Computed values

VNi [#129] by HSE -> computed band gap E$_g$ 0.00 eV
Hf$_3$Zr$_2$ScCoBi$_2$ [#40] by HSE -> computed band gap E$_g$ 0.00 eV